r2SCAN+U predicts that Be2F8MoTl in R-3, no. 148 has an effective DOS Nv (T = 300 K) of 6.8e+20 cm⁻³, an energy separation to the next valence band of the same spin of 0.13 eV and an E_VBM − E_VBM(opposite spin) of 0.64 eV.